formula	system	functional	remark	net number of Pt atoms deposited per unit area per cycle at 100 °C [atoms/nm²]
Pt thermal ALD on Pt(111) with PtF6 as the precursor and NH3 as the co-reactant	doses: 10 Pa for 2 s then 100 Pa for 10 s, with 5 s purges	a mean-field microkinetic model on rev-vdW-DF2 (worse than guessing on published processes)	this model missed its lab check; saturation is unsure, as dense layers rebuild the surface; no growth of Pt, with solid PtF4 favoured; that may be false, as this functional puts deposition too far uphill	0.00